Simulation summary

When TiV3S8 in P6_3mc is calculated with r²SCAN, the magnetic moment at the Ti site is 0.10 Bohr magnetons and the magnetic moment at the V site is 1.10 Bohr magnetons.

When CuSn4 in I4/mmm is calculated with r²SCAN, the number of electrons in occupied 3d states per Cu atom is 9.7, the copper 3d band centre (filled states only, Fermi level at zero) is -3.70 eV, the number of electrons in occupied 5s states per Sn atom is 1.6, the tin 5s band centre (filled states only, Fermi level at zero) is -7.14 eV, the number of electrons in occupied 5p states per Sn atom is 2.5 and the tin 5p band centre (filled states only, Fermi level at zero) is -3.37 eV.

We ran r²SCAN on Cu2ZnInSe4 in I-42m and found that its ωp is 2.80 eV, its vF,rms is 3.64 ×10⁵ m/s, its ρ0λ product is 24.7 ×10⁻¹⁶ Ω m², its smallest intraband plasma frequency is 2.56 eV, its ħω_p (max) is 2.91 eV and its ρλ along the most favorable axis is 23.7 ×10⁻¹⁶ Ω m².

We ran r2SCAN+rVV10 on L10 silver antimony telluride and found that its density of electronic states at εF is 0.35 per eV per atom.